Compound & Method & Remark & Result \\
\hline
TaNi₂ (001) on ThOTe (001) & r2SCAN+rVV10 with HSE06 band edges & this method failed a lab check: a barrier's change between two metals on one substrate & electron barrier -0.09 eV; hole barrier 0.63 eV \\
F-43m CuBr(100) on I-42d ZnSnAs2(100), fit 3 & r2SCAN+rVV10 & - & shortest distance across 2.28 Å \\
WSi₂ (001)/PaN (100) & r2SCAN+rVV10 & - & work of separation 2.97 J/m²; shortest distance across 2.73 Å; contact potential 1.92 eV \\
B₆P (101̄1)/rhombohedral GeTe (112̄0) & r2SCAN+rVV10 & - & work of separation 2.10 J/m²; shortest distance across 2.15 Å; interface dipole 0.77 eV \\